DFT results

[SevenNet-0 (machine-learned potential)] Ca2Pd (#139) (remark: without LO-TO splitting): highest optical phonon frequency at Γ = 181 1/cm
[MEAM (force field)] L12 TiPd3 (#221), (001) in-plane biaxial strain of -1% (remark: without LO-TO splitting): highest optical phonon frequency at Γ = 264 1/cm